Computed values

r2SCAN+rVV10 gives Cu on the Zn site (Cu_Zn) in zinc telluride (ZnTe) a copper Bader net charge at a total defect charge of 0 of 0.25 e and a copper Bader net charge at a total defect charge of -1 of 0.20 e.

DFT (LDA) gives w-Al₀.₇₅Sc₀.₂₅N with 6.25% Zr and 2.08% compensating vacancies on the cation sublattice ((0001) monodomain film, in-plane biaxial strain +1%, a single quasi-random Al₃₂Sc₁₂Zr₃N₄₈ configuration) (remark: the same calculation in r2SCAN+rVV10 missed its lab check) a d33,f (clamped film, out-of-plane) of 19.45 pm/V.

transition-state theory on r2SCAN+rVV10 predicts that the reaction [C4H7O]* + HfCl4 → Cl* + [C4H7O]HfCl3* at a full inhibitor layer of butanal (bound by butanal → C4H7O* + ½ H2; 5.6 per nm²), less one molecule per cell, on TiN (100), bare (1.78 nm² supercell, gas pressure 10 Pa) (remark: not checked against measurements; from a constrained structure, not a true saddle; in the adsorbed product the ligand only bridges to the surface; the rate leaves out the wait in a deeper state, so may be far too fast; the top may be a constrained point on the way into the layer; with estimated vibrations) has a log10 of the net turnover frequency in s⁻¹ at 150 °C, neglecting competing reactions of 1.7, a log10 of the net turnover frequency in s⁻¹ at 250 °C, neglecting competing reactions of 1.2 and a log10 of the net turnover frequency in s⁻¹ at 350 °C, neglecting competing reactions of 1.0.

ωB97M-V/SMD//B3LYP-D4 with no outer waters and a literature proton hydration energy predicts that the aqueous equilibrium [W(OH)2(H2O)4]²⁺ ⇌ [W(OH)3(H2O)3]⁺ + H⁺ (remark: this method missed its lab check; the method's mean absolute error on like measurements is 4.1 log units) has an acidity constant pK_a at 25 °C of -4.7 and a standard Gibbs free energy of reaction at 25 °C of -26.6 kJ mol⁻¹.

LAK on r2SCAN geometries gives a Ga atom (bonded to 4 O; 3.34 Å from the defect) at an O vacancy (charge +2; the missing O was bonded to 2 In and 1 Ga; nearest metals In at 2.1 Å, Ga at 2.5 Å, In at 2.6 Å, In at 3.2 Å and In at 3.3 Å) in amorphous InGaO_x (In/Ga = 1/1) (remark: such values missed their lab check; a learned potential made the glass; includes a lasting rearrangement of the glass) a ⁷¹Ga C_Q of 10.4 MHz.

HSE06 (partly with r2SCAN force constants) + T-matrix and Boltzmann transport predicts that W on a lattice site (W_Si) in Si (neutral defect with 2 unpaired electrons, concentration 1 × 10²⁰ cm⁻³) (remark: the same calculation in r2SCAN missed its lab check; leaves out scattering by the defect's spin or reorientation; from a small supercell, whose images affect the defect strongly) has a κ_L (300 K, boundary MFP 20 nm) of 12.8 W m⁻¹ K⁻¹, a κ_L (300 K, boundary MFP 100 nm) of 23.2 W m⁻¹ K⁻¹ and a κ_L (300 K, boundary MFP 1000 nm) of 32.7 W m⁻¹ K⁻¹.

DD-RSH-CAM gives Ni on the Be site (Ni_Be) in wurtzite BeO a shortest Ni–O separation, defect charge -1 of 1.93 angstrom, a Δr(Ni) from the lattice site, q = -1 of 0.01 angstrom, a shortest Ni–O separation, defect charge -2 of 1.87 angstrom and a Δr(Ni) from the lattice site, q = -2 of 0.40 angstrom.

rev-vdW-DF2 gives Al(CH₂CHCH₂)(N(CH₃)₂) adsorbed on Al/Co-terminated CoAl(110) (remark: this method missed its lab check) a formation energy referenced to solid Al and gas-phase CH₄, NH₃ and H₂ of 2.24 eV.

a mean-field microkinetic model on rev-vdW-DF2 (worse than guessing on published processes) predicts that thermal ALD of Ir on Ir(111) from Ir(Me-amd)(CO)2, then SiH(CH3)3 (doses: 10 Pa for 2 s then 100 Pa for 10 s, with 5 s purges, Me-amd: N,N'-dimethylacetamidinate) (remark: this model missed its lab check; the model has no sink for the precursor's carbon, so any that stays limits growth; no growth of Ir, with solid C favoured; that may be false, as this functional puts deposition too far uphill; not yet steady) has a net number of Ir atoms deposited per unit area per cycle at 200 °C of 0.090 atoms/nm².

PBE0-D3(BJ)//ωB97X-D3(BJ) predicts that the gas-phase ion-pair formation e⁻ + GeCl2(NMe2) → GeCl2⁻ + NMe2⁺ + e⁻ (remark: not checked against measurements; a ground state's spin is unsure; the ion is taken intact, though it has a lower isomer) has a minimum energy thermochemically required for the reaction at 0 K of 8.46 eV.

r2SCAN-D4//ωB97X-D3(BJ) gives dissociative electron attachment to gas-phase CF₂CFCF₂ producing C₂F₃⁻ and CF₂ (parent molecule: pentafluoroallyl radical) (remark: not checked against measurements) a minimum energy thermochemically required for the reaction at 0 K of 1.43 eV.

LAK + defect scattering theory gives interstitial Ti in Al2Ti (space group Cmmm) (with the a axis shorter than b) (remark: not checked against measurements) an orientationally averaged specific residual resistivity (dilute limit) of 46.3 μΩ cm per at.%.

r2SCAN+rVV10 predicts that the etch step *RuBr + *Br → RuBr2(g) (the Ru is an adatom, and takes Br from the terrace) on Ru(0001) with 1.0 Br/nm² on the terrace (in-plane supercell area: 1.01 nm2) (remark: not checked against measurements) has a reaction energy with the adsorbed products as the final state of -0.02 eV.

optB88-vdW//rev-vdW-DF2 gives the surface reaction MoCl(ads) + H(ads) → Mo(ads) + HCl(ads) on Mo(110) (remark: this method puts whole depositions too far uphill) a Δ_rE for separately adsorbed species of 2.19 eV.

transition-state theory on optB88-vdW//r2SCAN+rVV10 gives RuO4 adsorbed on a full inhibitor layer of butyl(dimethylamino)dimethylsilane (bound by SiMe2(nBu)(NMe2) + H* → SiC6H15* + C2H7N; 0.7 per nm²) on amorphous SiO₂ with a methylated surface, used as a model of SiOCH, having 2.8 Si-CH₃ and 1.4 OH per square nanometer (1.45 nm² supercell, gas pressure 10 Pa) (remark: not checked against measurements; one patch of a glass that a learned potential made; the slab may have a lower form; with estimated vibrations) a log10 θ_mol,eq (fractional, non-reactive) at 250 °C of -6.9.

DD-RSH-CAM gives Ti on the Cd site (Ti_Cd) in hexagonal CdS a shortest Ti–S separation, defect charge +2 of 2.27 angstrom, a Δr(Ti) from the lattice site, q = +2 of 0.01 angstrom, a shortest Ti–S separation, defect charge +1 of 2.39 angstrom, a Δr(Ti) from the lattice site, q = +1 of 0.01 angstrom, a shortest Ti–S separation, defect charge 0 of 2.50 angstrom and a Δr(Ti) from the lattice site, q = 0 of 0.02 angstrom.

rev-vdW-DF2 gives the surface reaction MoO₂(NH)Cl(ads) → MoO₂NCl(ads) + H(ads) on the Mo/N-terminated (001) plane of β-Mo₂N (remark: this method puts whole depositions too far uphill; the program warned about an electronic state) a Δ_rE for separately adsorbed species of 0.33 eV.

DFT-PBEsol predicts that a (001) superlattice of rutile TiO2 and SnO2 (7 and 1 cation planes in turn, stress-free, space group Pmna, the ideal rutile cell's axes a ≤ b, single domain at 0 K and fixed strain) (remark: the same calculation in r2SCAN+rVV10 missed its lab check; undoped rutile TiO2 comes out much too soft) has an average static dielectric constant of 222, a cross-plane static dielectric constant κ of 264, a static dielectric constant ε_0 in the a direction of 200, a static dielectric constant along b of 200 and a total (ionic + electronic) dielectric constant in the c direction of 264.

rev-vdW-DF2 gives SiCl₂I(ads) → SiCl₂(ads) + I(ads) on Si-terminated PtSi(011) (axes b < a < c) (remark: this method missed its lab check) a reaction barrier measured from the adsorbed reactant of 0.13 eV.

RPBE//rev-vdW-DF2 gives the cleavage of adsorbed SiHOC(CF₃)(CHC(CF₃)(O)) into surface-bound hexafluoroacetylacetonate and SiH on the (111) face of rhodium (hfac: hexafluoroacetylacetonate) a reaction barrier measured from the adsorbed reactant of 0.59 eV.

LAK + Boltzmann transport with a constant mean free path gives orthorhombic yttrium copper silicide (Y₃Cu₄Si₄) (space group Immm) (r²SCAN geometry, a < b < c setting) (remark: not checked against measurements) a relative resistivity change in a transverse magnetic field (orbital effect, averaged over three axes, B times mean free path of 100 T nm) of 1.3 %, a relative resistivity change in a transverse magnetic field (orbital effect, averaged over three axes, B times mean free path of 1000 T nm) of 36 %, a three-axis-averaged longitudinal orbital magnetoresistance at Bλ = 100 T·nm of 0.48 % and a three-axis-averaged longitudinal orbital magnetoresistance at Bλ = 1000 T·nm of 9.7 %.

r2SCAN + transition-state theory with r2SCAN vibrations predicts that Al vacancy in CuAl (space group C2/m) (cell with β = 125°) (remark: this method missed its lab check on diffusion in compounds; its lowest form is Cu vacancy plus Cu on Al's site) has a log10 of the defect diffusion coefficient along the a axis in cm²/s at 300 °C of -11.1.

DFT-r2SCAN predicts that an O atom (neighbours Ga at 1.86 Å (which has 4 O), Zn at 1.91 Å (4 O), Zn at 2.10 Å (5 O), Ga at 2.29 Å (5 O); 2.37 Å from the defect) at an O vacancy (charge +2; the missing O was bonded to 2 In, 1 Ga and 1 Zn; nearest metals Ga at 2.2 Å, Zn at 2.4 Å, In at 2.4 Å, In at 3.0 Å and Zn at 3.4 Å) in InGaZnO₄ in the amorphous state (remark: not checked against measurements; a learned potential made the glass; without the cell's charged background, about 0.2 eV higher per unit of positive charge; with the core hole its sign may differ) has an O 1s BE shift (initial state only) vs. mean O BE of the defect-free film of 0.30 eV and a ΔE_B(O 1s, initial state) with respect to the same site in the defect-free cell of 0.56 eV.

DFT-r2SCAN gives a freestanding 0.46-nm-diameter nanowire oriented along the [101̄0] direction of hexagonal tantalum nitride (TaN) (space group P6̄m2) (wire stoichiometry Ta₄N₄, 8 atoms in the 1D unit cell) (remark: partly reconstructed from the ideal cut) a N(E_F) (with broadening, E_F within the gap) of 0.000 states/(eV atom).

DD-PBE0 on r2SCAN geometries predicts that a single K atom inserted into an amorphous SiN:H network with 20 at.% H (q = 0 e, averaged over the simulation cells) (remark: not checked against measurements; the glass is a bond-switching model; charge or spin leaves the guest in some cells; a lower path may be missing; the guest binds to a flaw of the glass in some cells) has a migration barrier over 10 Å from the lowest-energy site of 2.11 eV.

r2SCAN-D4/SMD//B3LYP-D4 predicts that the Si(OH)₃-NH₂ + H₃O⁺ acid hydrolysis reaction in water (Si–N cleavage, silicon nitride cluster model) (2 additional explicit water molecules, 1 M etchant, associative mechanism) (remark: this method missed its lab check) has a free energy of the pre-reaction complex with respect to the isolated reactants at 25 °C of -23.8 kJ mol⁻¹, an activation free energy from the separated reactants to the first transition state (Si–O bond formation) at 25 °C of -14.8 kJ mol⁻¹, a Gibbs energy of the addition intermediate at 25 °C measured from the isolated reactants of -27.4 kJ mol⁻¹, a ΔG(TS2, Si–N cleavage + 4 H transfers) vs. separated reactants at 25 °C of -0.7 kJ mol⁻¹ and a ΔG_PC relative to isolated reactants (T = 25 °C) of -86.5 kJ mol⁻¹.

ωB97M-V//r2SCAN+rVV10 predicts that the reaction Ga(OCH3)2* + F* + CH3OH(g) → Ga(OCH3)3* + HF(g) at a top Ga atom (originally bonded to 3 F and 2 O) on fluorinated β-Ga2O3(010), with 11.6 F per nm² (1.37 nm² cell) (remark: not checked against measurements; a state may be metastable; the surface is metastable, as it has a lower form) has a ΔE_rxn for the ligand-uptake step of 0.05 eV.

r2SCAN on r2SCAN+rVV10 geometries predicts that an isolated slab with 5 metal-atom layers built from bulk ferroelectric Pca21 HfO₂ in the (111) orientation (top and bottom surfaces each with 1 adsorbed H₂O per 45 Å² cell, polar direction c) (remark: not checked against measurements) has a ΔE_bulk of the parent phase relative to the m-phase (P21/c) of 61.7 meV per cation.

RPBE ΔSCF on r2SCAN+rVV10 geometries predicts that a surface Al atom (bonded to 6 Ni and 4 Al, and to Cl of the adsorbate; level with the adsorbate-free surface's top heavy atom; one of 3 alike) beside reacted PCl3 (split into P (on Al and Ni) and 3 × Cl (on Al and Ni)) on clean NiAl(110) slab (coverage 1.08 × 10¹⁴ cm⁻²) (remark: its lab check passed, but had no case like this; other products may be lower) has a ΔBE(Al 2p3/2) vs. the substrate peak of 0.35 eV.

DFT-PBEsol predicts that perovskite SrTiO3 with 1 Ba for Sr in 8 formula units (stress-free, space group R3, pseudocubic axes a ≤ b ≤ c) (remark: not checked against measurements; its symmetry isn't settled) has a lattice parameter a of 3.905 angstrom, a cell length b of 3.905 angstrom, a length of lattice vector c of 3.905 angstrom, a volume per formula unit of 59.57 Å^3 and an average cation–anion–cation bond angle between linked octahedra of 173.0 deg.

r2SCAN+rVV10 predicts that B-doped wurtzite AlN with B on 8.33% of cation sites ((0001) epitaxial film, +2% biaxial strain, alloy modeled by one Al₄₄B₄N₄₈ SQS) has a crystal density of 3.216 g/cm^3, an effective polar phonon frequency (⊥ c) of 630 1/cm and an effective polar phonon frequency for E ∥ c of 599 1/cm.

LAK on r2SCAN geometries gives an O atom (bonded to 1 In and 2 Ga at 1.87 to 2.18 Å) in amorphous InGaZnO_x (In/Ga/Zn molar ratio 1/4/1) (melt-quench model no. 1, without defects) (remark: such values missed their lab check; a learned potential made the glass) a ¹⁷O QCC (C_Q) of 5.42 MHz.